With r²SCAN, we obtain for C_N (next to 3 Ga and 1 In) in As2Ga3InN2 (space group R3m) (1 in 8) (remark: doubtful) a ΔE_sub of 0.83 eV.

Calculations on In_Hg (site 1 of 3) in Cd3Hg3S5Se (space group P1) (1 in 9) with GGA-PBEsol yield a ΔE_sub of -0.52 eV.

Calculations on C_N (site 6 of 7) in Ga3In4N7 (space group Cm) (1 in 21) with PET-OMat-S (machine-learned potential) yield a ΔE_sub of 2.86 eV.

Calculations on In_Ga (site 2 of 3) in Ca2Ga4SiZn3 (space group C222) (1 in 12) with r²SCAN yield a ΔE_sub of 0.23 eV.

Calculations on Sc_Y in Al3MnSi2Y3 (space group P-62m) (1 in 9) with DFT-LDA (remark: not the ground state; doubtful: it includes the strain energy of another functional's geometry) yield a ΔE_sub of 0.14 eV.

Calculations on Ga_As in AsFe2PSr (space group I4mm) (1 in 5) with WC (remark: doubtful: it includes the strain energy of another functional's geometry) yield a ΔE_sub of 1.20 eV.

With MACE-MPA-0 (machine-learned potential), we obtain for Li_Ru in B20 GeRu (space group P2_13) (1 in 16) a ΔE_sub of -0.24 eV.

Calculations on Ga_Se in FO3SeY (space group P2_1/c) (1 in 4) with HSE yield a ΔE_sub of 0.85 eV.

With GGA-PBEsol, we obtain for Ru substituting for Ni in Ni2In3 (space group P-3m1) (1 in 12) (remark: doubtful) a ΔE_sub of 0.62 eV.

Calculations on P_O (next to 3 V) in CaO5V2 (space group P2_1/m) (1 in 20) with r²SCAN yield a ΔE_sub of 6.44 eV.

With MACE-MPA-0 (machine-learned potential), we obtain for Ag substituting for Hg in Mg2HgSe3 (space group Cc) (1 in 6) a ΔE_sub of 0.26 eV.

With DFT-LDA, we obtain for Sb_P (site 3 of 3) in AsGa8P7 (space group Fmm2) (1 in 14) (remark: doubtful: it includes the strain energy of another functional's geometry) a ΔE_sub of 1.02 eV.

Calculations on Ag_Pt (next to 1 Mg and 11 Pt) in MgPt8 (space group I4/mmm) (1 in 24) with GGA-PBEsol yield a ΔE_sub of 0.48 eV.

With HSE, we obtain for Ti_Zr in N3Sc2Zr (space group P-3m1) (1 in 4) a ΔE_sub of 0.39 eV.

Calculations on Pt_Ag in AgBiCa (space group Cmc2_1) (1 in 8) with GGA-PBEsol yield a ΔE_sub of -0.42 eV.

With TM, we obtain for As substituting for P in BaIr8P4 (space group P-1) (1 in 8) (remark: doubtful: it includes the strain energy of another functional's geometry) a ΔE_sub of 0.90 eV.

With r²SCAN, we obtain for Sn_Mg in Ba2MgO6Pt (space group Fm-3m) (1 in 4) a ΔE_sub of 0.73 eV.

With DFT-LDA, we obtain for Nb_Al in AlSb (aluminum antimonide) (space group F-43m) (1 in 16) a ΔE_sub of 2.80 eV.

Calculations on Sb substituting for Si in chalcopyrite MgSiAs2 (space group I-42d) (1 in 16) with LAK (remark: doubtful: it includes the strain energy of another functional's geometry) yield a ΔE_sub of 1.59 eV.

With HSE, we obtain for Sb_P in PRh4Si (space group R-3m) (1 in 4) a ΔE_sub of 2.07 eV.

With r2SCAN+SOC, we obtain for Li_Mg (next to 6 Mg and 8 Zn) in Mg5PtZn4 (space group P4/mmm) (1 in 20) (remark: doubtful: it includes the strain energy of another functional's geometry) a ΔE_sub of -0.17 eV.

With GGA-PBEsol, we obtain for Pd_Ni (site 2 of 2) in MnNi6Sb (space group P-6m2) (1 in 18) (remark: not the ground state) a ΔE_sub of 0.06 eV.

Calculations on Cd substituting for Al in FeAl2B2 (space group P4/mbm) (1 in 16) with GGA-PBEsol yield a ΔE_sub of 2.77 eV.

With r2SCAN+rVV10, we obtain for Br substituting for I (site 2 of 4) in MoI3 (space group Pmmn) (1 in 24) a ΔE_sub of -0.39 eV.

Calculations on Zn substituting for Al (site 3 of 5) in Mo2PtAl9 (space group R3) (1 in 36) with r2SCAN+SOC yield a ΔE_sub of 0.55 eV.

With PET-OMat-S (machine-learned potential), we obtain for Bi_S (site 3 of 4) in HfS8TaZr2 (space group C2/m) (1 in 16) (remark: doubtful: it includes the strain energy of another functional's geometry) a ΔE_sub of 2.94 eV.

Calculations on Se substituting for S (6-fold site) in ScTl2BiS4 (space group P2/m) (1 in 16) with rev-vdW-DF2 (remark: doubtful: it includes the strain energy of another functional's geometry) yield a ΔE_sub of 0.36 eV.

With MACE-MPA-0 (machine-learned potential), we obtain for Al substituting for Si in Y3Co7Si2 (space group C2/m) (1 in 6) a ΔE_sub of 0.83 eV.

With GGA-PBEsol, we obtain for Pd_Si (site 1 of 2) in alpha-silicon nitride (1 in 12) a ΔE_sub of 7.81 eV.

Calculations on Pd_Rh (site 2 of 4) in Ca3InRh8 (space group R3m) (1 in 32) with HSE yield a ΔE_sub of -0.50 eV.

With PET-OMat-S (machine-learned potential), we obtain for Cd_Mg in GaMgPt2 (space group I4/mmm) (1 in 8) a ΔE_sub of 1.48 eV.

Calculations on Au_Zn (10-fold site) in Cu2Zn10Zr (space group P-1) (1 in 20) with DFT-LDA (remark: doubtful: it includes the strain energy of another functional's geometry) yield a ΔE_sub of -0.03 eV.